Calculated properties

formula	space group	method	remark	energy of mixing from K2Na2OI2 and K2Na2OCl2 in the I4/mmm structure [meV/atom]
ClIK2Na2O	I4mm	PBE0	doubtful: it includes the strain energy of another functional's geometry	12.89
ordered K2Na2OI1.5Cl0.5	Amm2	MACE-MPA-0 (machine-learned potential)	doubtful: the cell and its end members may not have kept one structure	6.655